{"formula": "bare β-Si3N4(0001)", "case": "surface N atom (bonded to H and 2 Si; 0.3 Å below the adsorbate-free surface's top heavy atom) beside reacted H2 (split into H (on N) and H (on Si)), coverage 0.67 per nm²", "xc": "r²SCAN on r²SCAN+rVV10 geometries", "remark": "the surface is metastable, as it has a lower form; other products may be lower", "Bader charge of N (ground state) [e]": -1.96, "Bader charge of N (with the core hole, counting its charge) [e]": -1.56}